Within r²SCAN, Mo4Cr3 (space group I4/mmm) (no spin) is found to have a volume of 13.9 Å3/atom.

C2 Si1 V5 (space group No. 140) was studied in r²SCAN, where its compression modulus equals 255 GPa.

Within an optimally tuned hybrid with spin-orbit coupling, ordered Hg0.2Zn0.8Te (space group No. 160) is found to have a calculated band gap of 1.38 eV.

Within PBEsol, Hf2MoTl (space group P4/mmm) (elements: metals) is found to have a lowest antisite pair formation energy of 1.41 eV.

a (22-1)-oriented F56 I8 Sn1 Xe7 surface (space group No. 12) was studied in r²SCAN+rVV10 (remark: perhaps lowered by a distortion), where its surface energy per unit area equals 0.18 J/m^2.

Within r²SCAN+rVV10, K2 O6 Te1 Ti1 (space group No. 146) is found to have a crystallographic density Dx of 4.00 g/cm3, a formation energy ΔEcp relative to the most competing phases of -8 meV/atom and a crystal binding energy relative to isolated atoms of 4.80 eV/atom.

Within r²SCAN, Ag1 In1 S5 Zn3 (space group No. 20) is found to have a compression modulus of 71 GPa.

a (211)-oriented Ti3 W13 surface (space group No. 221) was studied in r²SCAN, where its surface energy per unit area equals 3.55 J/m^2.

Ba4 Cd3 Li2 P6 (space group No. 63) was studied in DD-r²SCANH with spin-orbit coupling, where its calculated band gap equals 1.24 eV.

Within r²SCAN, the neutral Fe vacancy (V_Fe) in isoferroplatinum (FePt3) (Fe-rich conditions) is found to have a formation energy E_f of 1.67 eV.

Within r²SCAN+rVV10, S1 Sc2 (space group No. 164) is found to have a volume of 20.5 Å3/atom.

Al1 B1 Cu2 S4 (space group No. 82) was studied in r²SCAN+rVV10, where its volume equals 16.0 Å3/atom.

Pb2GeS4 (space group P21/c) was studied in r²SCAN, where its enthalpy of formation equals -0.59 eV/atom.

Within HSE06, ordered ZnTe0.5S0.5 (space group No. 122) is found to have a calculated smallest direct band-gap energy Eg,dir of 2.51 eV.

CaZn2Te3 (space group Cc) was studied in DD-RSH-CAM with spin-orbit coupling, where its calculated band gap equals 2.75 eV.

Within G0W0 from r²SCAN (with r²SCAN's spin-orbit coupling added), rhombohedral ZnIn2S4 (space group No. 160) is found to have a calculated direct QP gap (G₀W₀+SOC) of 1.35 eV and a calculated energy of the minimum direct gap above Eg in G₀W₀ with SO coupling of 0.00 eV.

stannite CuZn2InS4 was studied in the study of doping limits (r²SCAN, against HSE06's band edges), where its CBM energy minus n-type Fermi-level pinning energy equals 0.434 eV and its p-type doping limit relative to the valence band maximum equals 0.43 eV.

Au1 N24 V47 (space group No. 8) was studied in r²SCAN, where its volume equals 10.4 Å3/atom.

Within the study of adsorption in HSE06 (starting from r²SCAN's structures), a (110)-oriented O1 Zr2 surface (space group No. 60) is found to have a HSE06 adsorption energy of H of -0.86 eV.

a (100)-oriented Au3 Cu7 surface (space group No. 12) was studied in r²SCAN, where its surface energy per unit area equals 1.46 J/m^2.

Within r²SCAN, Pd2GaSb (space group P21/c) is found to have a volume of 17.9 Å3/atom.

Within r²SCAN, a (100)-oriented Au1 In1 Zr6 surface (space group No. 200) is found to have a surface energy per unit area of 1.77 J/m^2.

Within r²SCAN, the (001) surface of LiTi2Al3 (space group P4/mmm) is found to have an O adsorption energy (r2SCAN) of -2.66 eV.

Al1 B8 Ta3 (space group No. 191) was studied in r²SCAN, where its crystallographic density Dx equals 10.09 g/cm3, its formation energy ΔEcp relative to the most competing phases equals 87 meV/atom, its crystal binding energy relative to isolated atoms equals 6.94 eV/atom and its DOS(EF) equals 0.23 per eV per atom.

Within r²SCAN, NiAs-type TiSb (remark: the magnetic order is undecided) is found to have a maximum local magnetic moment of 0.32 μB, a volume magnetization μ0M of 0.00 T, an absolute spin polarisation at the Fermi level of 0.00 % and a ferromagnetic stabilization energy relative to the lowest competing magnetic order of -2 meV per magnetic atom.

Nd4 O7 Pd1 (space group No. 2) was studied in HSE06 (remark: 4f levels left out), where its calculated smallest direct band-gap energy Eg,dir equals 2.78 eV and its calculated band gap including spin-orbit coupling equals 2.65 eV.

Within r²SCAN+rVV10, Ag2 Br6 Mo1 (space group No. 148) is found to have a maximum local magnetic moment of 1.78 μB, a volume magnetization μ0M of 0.10 T and a ferromagnetic stabilization energy relative to the lowest competing magnetic order of 33 meV per magnetic atom.

a (110)-oriented full-Heusler Co2MnGe surface was studied in r²SCAN, where its H adsorption energy (r2SCAN) equals -0.92 eV, its N adsorption energy (r2SCAN) equals -0.95 eV and its E_ads(H) − E_ads(N) (r2SCAN) equals 0.02 eV.

Cu16 Mn1 S8 Se24 Sn8 Zn7 (space group No. 1) was studied in r²SCAN, where its crystallographic density Dx equals 5.39 g/cm3, its formation energy ΔEcp relative to the most competing phases equals 18 meV/atom and its crystal binding energy relative to isolated atoms equals 3.41 eV/atom.

Er1 Se3 Tl3 (space group No. 148) was studied in HSE06 (remark: 4f levels left out), where its calculated band gap equals 1.49 eV.

Within r²SCAN, Hf1 P2 Sr1 (space group No. 166) is found to have a G of 57 GPa and a Young's modulus of elasticity of 140 GPa.

Al1 Ca3 N3 (space group No. 176) was studied in r²SCAN, where its crystallographic density Dx equals 2.81 g/cm3, its formation energy ΔEcp relative to the most competing phases equals 70 meV/atom and its crystal binding energy relative to isolated atoms equals 4.60 eV/atom. In the lab, Al1 Ca3 N3 (monoclinic, P21/c) shows a density of 2.993 g/cm³ (single crystal, calculated from X-ray cell).